Computed values

- MgBrI (space group P3m1), +1.6% uniaxial strain parallel to [11-20]: LDA computed bandgap 3.0 eV
- vanadium aluminum oxide (VAlO3) (space group R-3), -3% (0001) biaxial strain: LAK computed bandgap 0.0 eV